We ran MVS on CaCdV2O7 (space group C2) (remark: doubtful) and found that its hole mass (harmonic mean over directions) is 3.317 m_e. We ran r2SCAN-L on HgCs2F4 (space group I4/mmm) (remark: doubtful: it includes the strain energy of another functional's geometry) and found that its formation energy is -2.32 eV per atom. When the (110) surface of Al3Rh2Nb (space group P4/mmm) (8.3 Å slab) is calculated with PBEsol, the surface energy is 2.10 J/m². We ran mBEEF on the (001) surface of Cr2Ti2C3 (space group C2/m) (4.8 Å slab) (remark: doubtful: the cells may be in different spin or electronic states, so their differences needn't come from the stated change) and found that its work function is 4.19 eV. When AuCu3Eu2Ge4 (space group C222) is calculated with SevenNet-l3i5 (machine-learned potential), the bulk modulus is 77 GPa. When the (10-10) surface of WCo (space group R-3m) (3.9 Å film) is calculated with r2SCAN, the mean distance to the nearest neighbour is 2.472 Å, the distance between the film's outermost nuclei is 2.708 Å and the shortest distance between two atoms is 2.340 Å. We ran MGGAC on the (100) surface of PdCa2H4 (space group I4/mmm) (3.5 Å slab) and found that its computed smallest direct gap is 1.499 eV. We ran PBEsol on Au4Li3 (space group Immm) and found that its bulk modulus is 82 GPa. When the (100) surface of Pd2GdSi (space group Pnma) (3.7 Å slab) is calculated with HISS, the net magnetic moment is 1.83 μB per atom. We ran DD-RSH-CAM on Mg on the W site in tetragonal tungsten trioxide (space group P4/ncc) (1 of 8 replaced) and found that its computed gap between filled and empty levels is 0.975 eV and its largest spin moment on one atom is 1.523 μB. When the (100) surface of SrBa2S3 (space group Immm) (11.0 Å slab) is calculated with HSE06, the mean distance to the nearest neighbour is 3.007 Å, the distance between the film's outermost nuclei is 8.794 Å and the shortest distance between two atoms is 2.871 Å. We ran HISS on the (001) surface of V2Mo5 (space group C2/m) (13.6 Å film) and found that its density of states within about 0.2 eV of the Fermi level is 0.491 states/eV per atom. We ran r2SCAN on the (11-20) surface of CuAu3 (space group R-3m) (4.3 Å slab) and found that its surface energy is 1.21 J/m². When SnPbSSe (space group P2_1/m) is calculated with TM (remark: doubtful: it includes the strain energy of another functional's geometry), the formation energy is -0.51 eV per atom. When the (110) surface of Zr8N3O2 (space group C2/m) (16.5 Å slab) is calculated with HSE06, the density of states within about 0.2 eV of the Fermi level is 0.360 states/eV per atom. When BaYB12 (space group P4/mmm) is calculated with r2SCAN+rVV10+SOC, the density of states within about 0.4 eV of the Fermi level is 0.067 states/eV per atom.